Simulation summary

Compound & Space group & System & Functional & Remark & Result \\
\hline
ordered Hf$_{0.5}$Zr$_{0.5}$O$_{2}$ & Pc & F$_{O}$, polar orthorhombic phase, Hf and Zr in alternate (001) planes, charge 0, spin 1/2, on the O site with 1 Hf and 2 Zr at a mean 2.11 Å, about C1 symmetry, nucleus: Zr with 6 O at 2.11 to 2.39 Å and 1 F at 2.20 Å, with the most spin & HSE06 & not checked against measurements & e²qQ/h (⁹¹Zr) 24.8 MHz; η$_{Q}$ 0.46 \\
baddeleyite (ZrO$_{2}$) & - & As$_{O}$, charge 0, spin 1/2, on the O site with 3 Zr at a mean 2.09 Å, about C1 symmetry, nucleus: Zr with 6 O at 2.07 to 2.29 Å and 1 As at 2.53 Å, 2.53 Å from the atom with the most spin & HSE06 & this charge is never the stable one & e²qQ/h (⁹¹Zr) 34.5 MHz; η$_{Q}$ 0.60; spin density integrated over the atom's Voronoi cell 0.076 electrons; s-projected spin magnetization within the atom's PAW sphere 0.011 electrons; local p-channel spin population (PAW-sphere projection) 0.004 electrons; N$_{d}$↑ − N$_{d}$↓ in the atom's PAW sphere 0.041 electrons \\